DFT results

tetragonal intermetallic RhCu2Ga (P4/mmm, #123) by r2SCAN meta-GGA -> (ρλ)_ab 12.72 10⁻¹⁶ Ω m², product of resistivity and electron mean free path along the c direction 27.67 10⁻¹⁶ Ω m²
tetragonal Na3Au2I (sodium gold iodide) (P4/mmm, #123) by vdW-DF3-opt1 -> density of electronic states g(E) within roughly 0.2 eV on either side of the Fermi level 0.138 states/eV per atom
orthorhombic YLuO3 (yttrium lutetium oxide) (Pnma, #62), +4.5% isotropic strain within the (001) plane by DFT (PBEsol) -> total energy per atom referenced to zero strain 43.05 meV per atom, mean in-plane stress (negative in compression) 10.84 GPa
triclinic SrCu2SiSSe3 (P1, #1) by r2SCAN+D4 -> mean clamped-ion dielectric constant 6.514, polarization-averaged long-wavelength refractive index 2.552